Calculated properties

compound	symmetry	system	method	remark	result
diamond cubic Si	Fd-3m	Al on Si's site next to interstitial Li, in its lowest form at each charge	HSE06 hybrid DFT	-	relaxation volume ΔV_rel of the 0 charge state 10.6 Å³; slope of the defect formation energy versus biaxial strain in the (001) plane (tensile positive) for charge state 0 -82 meV/%; strain derivative of the defect formation energy for uniaxial stress along [110] (tensile strain positive), charge state 0, minimum over defect orientations -44 meV/%; strain derivative of the defect formation energy for uniaxial stress along [110] (tensile strain positive), charge state 0, maximum over defect orientations -32 meV/%
4H-SiC	P63mc	Hf on Si's site, in its lowest form at each charge	HSE06 hybrid DFT	not checked against measurements	relaxation volume ΔV_rel of the 0 charge state 10.1 Å³; slope of the defect formation energy versus biaxial strain in the (001) plane (tensile positive) for charge state 0 -312 meV/%; formation energy change per unit tensile strain under [100] uniaxial stress, defect charge 0 -123 meV/%
diamond-cubic germanium	Fd3̄m	Naᵢ center, in the lowest-lying minimum on its diffusion path	r2SCAN meta-GGA	this method missed its lab check	V_rel (q = +1, EF = VBM) 17.9 Å³; relaxation volume of the defect with charge +1, electron chemical potential at the CBM 25.4 Å³
wurtzite aluminum nitride	P6₃mc	Ga_Al-v_N pair, lowest-energy configuration for each charge state	r2SCAN meta-GGA	not checked against measurements	V_rel (q = -1, EF = VBM) 2.2 Å³; relaxation volume of the defect with charge -1, electron chemical potential at the CBM -4.6 Å³; formation energy shift per percent of tensile biaxial (001) strain, q = -1, at EF = EV -28 meV/%; minimum ∂E_form/∂ε over orientations, uniaxial tension along [100] with lateral relaxation, charge state -1, Fermi level at Ev -24 meV/%; maximum strain derivative of the defect formation energy over orientations, uniaxial tension along [100], charge state -1, Fermi level at the VBM 18 meV/%
wurtzite gallium nitride	P6₃mc	Ge_Ga-v_N pair, lowest-energy configuration for each charge state	DD-r2SCAN	not checked against measurements	V_rel (q = +1, EF = VBM) -0.8 Å³; relaxation volume of the defect with charge +1, electron chemical potential at the CBM 5.2 Å³; formation energy shift per percent of tensile biaxial (001) strain, q = +1, at EF = EV 114 meV/%; strain derivative of the defect formation energy under uniaxial tension along [100], charge state +1, Fermi level at the VBM 38 meV/%
bixbyite indium(III) oxide	-	Hᵢ-Oᵢ pair, lowest-energy configuration for each charge state	HSE06 hybrid DFT	not checked against measurements	V_rel (q = +1, EF = VBM) 11.6 Å³; relaxation volume of the defect with charge +1, electron chemical potential at the CBM 17.6 Å³; min. slope of formation energy vs. (001) biaxial tensile strain across orientational variants of the defect, q = +1, EF = VBM -173 meV/%; largest (most positive) strain derivative of the formation energy among defect orientations, (001) biaxial tension, charge state +1, Fermi level at the valence band maximum -77 meV/%; minimum ∂E_form/∂ε over orientations, uniaxial tension along [110] with lateral relaxation, charge state +1, Fermi level at Ev -65 meV/%; maximum strain derivative of the defect formation energy over orientations, uniaxial tension along [110], charge state +1, Fermi level at the VBM -21 meV/%
Ir (iridium)	Fm3̄m	Al_Ir center	r2SCAN meta-GGA	-	relaxation volume in a 216-site supercell -0.7 Å³; distance from the point-defect atom to the closest iridium atom 2.71 angstrom; net atomic charge of the Al defect atom from Bader analysis 2.32 e
ordered Hf₀.₅Zr₀.₅O₂	Pc	F_O-v_Zr pair, ordered alloy, lowest-energy configuration for each charge state	DD-r2SCAN	not checked against measurements	V_rel (q = -1, EF = VBM) 4.6 Å³; relaxation volume of the defect with charge -1, electron chemical potential at the CBM 2.4 Å³; formation energy shift per percent of tensile biaxial (001) strain, q = -1, at EF = EV 24 meV/%; strain derivative of the defect formation energy under uniaxial tension along [100], charge state -1, Fermi level at the VBM 81 meV/%
GaAs	F-43m	Al on Ga's site at the antiphase boundary on (110), after sliding sideways from the ideal structure, charge 0	r2SCAN (VASP)	-	relaxation volume at a bulk-like site far from the fault plane 0.0 Å³
NiAl	Pm-3m	Al on Ni's site paired with interstitial Ni, lowest such form found	r2SCAN meta-GGA	-	relaxation volume in a 108-site supercell 25.4 Å³; net atomic charge of antisite Al from Bader analysis 0.95 e; Bader charge of the Ni interstitial -2.43 e
Al3Sc	Pm-3m	Hf on Al's site	r2SCAN meta-GGA	-	relaxation volume in a 216-site supercell 12.3 Å³; distance from the point-defect atom to the closest aluminum atom 2.88 angstrom; net atomic charge of the Hf defect atom from Bader analysis 0.38 e
C54-titanium disilicide	-	Fᵢ center, in the lowest-lying minimum on its diffusion path	RPBE	a rival form or path lies close; not checked against measurements	trace of the relaxation volume tensor 16.3 Å³
β-Si3N4	P63/m	B on Si's site, in its lowest form at each charge	HSE06 hybrid DFT	not checked against measurements	relaxation volume ΔV_rel of the 0 charge state -6.5 Å³
periclase (magnesium oxide)	-	F_O-N_O pair, lowest-energy configuration for each charge state	HSE06 hybrid DFT	not checked against measurements	V_rel (q = +1, EF = VBM) 5.1 Å³; relaxation volume of the defect with charge +1, electron chemical potential at the CBM 15.4 Å³
Al8Mo3	C2/m	Mo vacancy, the 4i Mo site, cell with β = 101°	r2SCAN meta-GGA	-	relaxation volume in a 220-site supercell -1.0 Å³; distance from the vacancy to the nearest Al atom 2.36 angstrom
alpha-Al2O3	R-3c	Cl on O's site next to a vacancy of O, in its lowest form at each charge	DD-r2SCAN	not checked against measurements	relaxation volume ΔV_rel of the 0 charge state 13.6 Å³